Computed values

unsaturated Si bond on an Si atom bonded to one Ge, one O and one Si near the interface of HfO2/SiO2 on Si0.5Ge0.5(001) with the in-plane lattice constant of Si, 0.4 Å into the Si0.5Ge0.5 from interface 4, the lower (001) face of Si0.5Ge0.5 against SiO2, total charge +1, reaction: Si-H + H on an anion → bare Si + H2 | HISS (remark: one path at one site in one model; the reactants have a lower arrangement; the same calculation in HSE06 missed its lab check) | ΔE of the initial state vs. lone neutral DB, free H2 and one hole at E_VBM(Si0.5Ge0.5) -0.36 eV
a Si dangling bond (backed by one Ge, one O and one Si) near the interface of SiO2 on Si0.5Ge0.5(001) strained to Si, 0.7 Å into the Si0.5Ge0.5 from interface 2, total charge +1, reaction: among the atoms of Si-H + H in a bond of the channel, a step that breaks Si-H and Si-H and forms Si-Si and H-H | HSE06 hybrid DFT (remark: one path at one site in one model; the H2 is bound to the site; this method missed its lab check) | ΔE of the initial state vs. lone neutral DB, free H2 and one hole at E_VBM(Si0.5Ge0.5) 0.05 eV | energy of the reaction end point, taking the isolated charge-neutral dangling bond plus H2(g) plus a hole at the Si0.5Ge0.5 VBM as zero 0.44 eV